First-principles data

- Ag₂InAlTe₄(101) (I4̄, #82), Te-terminated, with In beneath, from the bulk band edges: DFT-HSE06 electron affinity 4.06 eV
- BaSr₄O₅(101) (C2/m, #12), BaSr₄O₅-terminated, with BaSr₄O₅ beneath, from the bulk band edges: DFT-r2SCAN electron affinity 0.47 eV
- LaF3 (P-3c1), (10-10) surface, ending in F over LaF, F and F, from the bulk band edges: DFT-r2SCAN electron affinity 1.05 eV
- Ba2Y2O5 (C2/m), (001) surface, ending in half a plane of O over Ba, from the bulk band edges: DFT-r2SCAN electron affinity -0.48 eV
- double perovskite Ba₂NiWO₆(111), terminated by a half layer of Ni, with BaO₃ beneath, from the bulk band edges: DFT-HSE06 electron affinity 0.97 eV
- Ba₃SiO(011) (Imma, #74), terminated by a half layer of Ba, with O beneath, from the bulk band edges: DFT-HSE06 electron affinity 1.71 eV
- Cu4In3AlSe8 (P1), (01-5) surface, ending in 2 Se over Cu4In3AlSe6, from the bulk band edges: DFT-r2SCAN electron affinity 4.77 eV
- C₈H₄ClN₂OTl(012) (P2₁/c, #14), H-terminated, with TlH₂ and C beneath, from the bulk band edges: DFT-HSE06 electron affinity 2.10 eV
- Ba₃TeS₂(101̄1) (P3̄m1, #164), terminated by a half layer of Ba, with S, Ba and Te beneath, from the bulk band edges: DFT-HSE06 electron affinity 1.82 eV
- Na₂S₂O₇(100) (P1̄, #2), terminated by a half layer of O, with a half layer of O and O beneath, from the bulk band edges: DFT-HSE06 electron affinity 2.26 eV
- full-Heusler Ru₂TiSn(110), Ru₂TiSn-terminated, with Ru₂TiSn beneath, from the bulk band edges: DFT-HSE06 electron affinity 3.23 eV
- Na(CH₄ON₂)Cl·H₂O(201̄) (C2, #5), H-terminated, with O, H and H beneath, from the bulk band edges: r²SCAN+rVV10 electron affinity 1.74 eV
- Li₄P₂O₈·4H₂O(100) (P2₁/c, #14), H-terminated, with LiO beneath, from the bulk band edges: DFT-HSE06 electron affinity 0.70 eV
- hexagonal ZnTiO₃(0001), Zn-terminated, with 3 O beneath, from the bulk band edges: DFT-HSE06 electron affinity 2.54 eV
- delafossite CuScO2 (R-3m), (01-15) surface, ending in half a plane of ScO2 over Cu, from the bulk band edges: DFT-r2SCAN electron affinity 2.84 eV
- NiSeO₄(001) (Cmcm, #63), terminated by a half layer of Ni, with O beneath, from the bulk band edges: r²SCAN+U electron affinity 3.79 eV